Simulation summary

With SevenNet-l3i5 (machine-learned potential), we obtain for Rb2KTcO4 in I-4 an elastic constant C44 of 5.66 GPa, a Poisson's ratio (Hill average) of 0.375, a longitudinal speed of sound in a polycrystal of 3.068 km/s, a transverse speed of sound in a polycrystal of 1.370 km/s and an elastic Debye temperature of 165.8 K.
Calculations on the (010) surface plane of Lu2Si2O7 in P21/c (film thickness 15.9 Å) with HISS yield an electron affinity of 1.89 eV.
Calculations on Cu3BiS4 in Pmn21 with r²SCAN yield a lattice constant a of 7.643 Å, a lattice constant b of 6.566 Å and a lattice constant c of 6.429 Å.
Calculations on Ge2Si3C3 in Pm with HISS yield a density of states within about 0.4 eV of the Fermi level of 0.153 states/eV per atom.
With r2SCAN+D3(BJ), we obtain for a 2D slab of ZrS2I2 an ionization potential of 6.37 eV.
Calculations on LaZn3Si in I4mm with MACE-MPA-0 (machine-learned potential) yield a bulk modulus of 75 GPa.
Calculations on the (110) surface plane of Ta2MoN3 in Pmc21 (film thickness 8.2 Å) with WC yield a work function of 3.55 eV.
Calculations on the (100) surface plane of Pd7CuP2 in I4/mmm (film thickness 3.9 Å) with GGA-PBEsol (remark: doubtful) yield a density of states within about 0.2 eV of the Fermi level of 0.373 states/eV per atom.
With GGA-PBEsol, we obtain for BiSb2Au3F18 in Immm an energy of formation of -1.73 eV per atom.
Calculations on the (001) surface plane of Zn3In in Cmcm (film thickness 8.4 Å) with HSE12 yield a work function of 4.36 eV.
With HSE, we obtain for the (100) surface plane of ordered Ga0.6Al0.4P0.6Sb0.4 in Imm2 (film thickness 4.0 Å) an electron affinity of 3.58 eV.
With HSE, we obtain for the (100) surface plane of LaMnFeSi2 in I-4m2 (film thickness 5.9 Å) a calculated band gap of 0.00 eV.
Calculations on a neutral Ba vacancy (site 1 of 2) in KBa2TlI6 in R3 (30-atom cell) with DSH (remark: doubtful: a hybrid seldom loses a moment, so this one has probably kept a false state from its start) yield a calculated widest gap near the Fermi level of 3.655 eV, a calculated gap between filled and empty levels of 1.573 eV, a net spin moment of the cell of 0.000 μB and a largest spin moment on one atom of 0.283 μB.
With r²SCAN, we obtain for a Ge_Si center in wurtz-stannite Ag2ZnSiS4 (on 1 of 4 sublattice sites) a lattice constant a of 7.353 Å, a lattice constant b of 7.056 Å, a lattice constant c of 6.459 Å, a mean distance from the doped site to its 4 nearest neighbours of 2.230 Å and a change in volume per atom of 0.812 %.
Calculations on a v_Zn⁰ center (site 3 of 7) in ordered Mg0.125Zn0.875S0.875Te0.125 in P1 (32 atoms/cell) with r²SCAN yield a mean outward shift of the defect site's first shell of neighbours of -0.248 Å and a largest shift of a host atom of 0.911 Å.
Calculations on Ga2AlB2As5 in R3m with r²SCAN yield a lattice constant a of 3.765 Å and a lattice constant c of 46.64 Å.
Calculations on a W_Sn⁰ center (next to 5 S and 1 Se) in WSn3S5Se3 in Cm (24 atoms/cell) with r²SCAN yield a mean outward shift of the defect site's first shell of neighbours of -0.168 Å and a largest shift of a host atom of 0.376 Å.
With GGA-PBEsol, we obtain for Ga3Al2P4Sb in Cm a lattice constant c of 16.28 Å, a density of 3.872 g/cm³, a mean distance to the nearest neighbour of 2.381 Å and a mean distance from Sb to its 4 nearest neighbours of 2.565 Å.
With PET-OMat-S (machine-learned potential), we obtain for the (110) surface of MoGaO4 in I41md (9.2 Å film) a surface energy of 0.93 J/m².
Calculations on a Zn_Cu center in CuBS2 in I-42d (10% Zn doping) with r²SCAN yield a lattice constant a of 5.003 Å, a lattice constant c of 9.032 Å, a mean distance from the doped site to its 4 nearest neighbours of 2.309 Å and a change in volume per atom of 0.493 %.
With r2SCAN+D4, we obtain for the (11-20) surface plane of ordered Cd0.5Zn0.5S0.75Se0.25 in R3m (film thickness 4.0 Å) an electron affinity of 3.53 eV.
Calculations on the (11-20) surface plane of Ti4AlSiN2 in P-6m2 (film thickness 5.9 Å) with DFT-LDA yield a density of states within about 0.2 eV of the Fermi level of 0.608 states/eV per atom.
Calculations on a Zr_Ti center in MgTiCu4 in F-43m (on 1 of 4 sublattice sites) with r²SCAN yield a lattice constant a of 6.908 Å, a mean distance from the doped site to its 16 nearest neighbours of 2.924 Å and a change in volume per atom of 1.468 %.
With r²SCAN, we obtain for Be3ZnSe4 in P-43m a calculated widest gap near the Fermi level of 3.166 eV and a calculated gap between filled and empty levels of 3.166 eV.
With MACE-MPA-0 (machine-learned potential), we obtain for the (010) surface of HgZn2Te3 in Cc (13.2 Å film) a surface energy of 0.13 J/m².
With HSE, we obtain for the (010) surface of Na2CN2 in C2/m (19.8 Å film) an electron affinity of 1.14 eV.
With r²SCAN, we obtain for a W_Ti center (site 2 of 3) in Ti5Pd in Cmmm (on 1 of 20 sublattice sites) a density of states within about 0.4 eV of the Fermi level of 1.269 states/eV per atom.
With HSE12s, we obtain for a Pb_Nb center in 211 MAX phase Nb2AlC (on 1 of 16 sublattice sites) a density of states within about 0.4 eV of the Fermi level of 0.316 states/eV per atom.
With r2SCAN-L, we obtain for a neutral Cu vacancy (4-fold site) in CaCu2P2 in P4/nmm (30-atom cell) a density of states within about 0.4 eV of the Fermi level of 0.353 states/eV per atom.
Calculations on NaO2Cl in C2/c with DFT-LDA (remark: doubtful: it includes the strain energy of another functional's geometry) yield an energy of formation of -0.95 eV per atom. Experiment gives it a formation enthalpy of -72.65 kcal/mol (298 K).
With PET-OMat-S (machine-learned potential), we obtain for an In_Mo center in D019 MoCo3 in P63/mmc (on 1 of 6 sublattice sites) a substitution energy of 1.27 eV.
With GGA-PBEsol, we obtain for Hf substituting for Sn in SnSb2Te4 in R-3m (1 in 4) a calculated widest gap near the Fermi level of 0.230 eV and a calculated gap between filled and empty levels of 0.000 eV.